| Crystal | Symmetry | System | Theory | Result |
|---|---|---|---|---|
| La5Si3O13 | P6_3/m, #176 | (0001) facet | DFT-r2SCAN | surface energy γ 0.75 J/m^2 |
| antimony oxysulfide | P-1, #2 | - | r2SCAN+rVV10 | maximum directional lattice thermal conductivity at 300 K from the Boltzmann transport equation with r2SCAN 4.30 W m⁻¹ K⁻¹ |